DFT-r2SCAN gives interstitial He in CoSi (space group P213) (most stable site, He next to 2 Co and 1 Si) a shortest He-Co distance of 1.64 Å, a shortest He-Si distance of 1.90 Å and a distance of He from the nearest ideal Si site of 1.37 Å.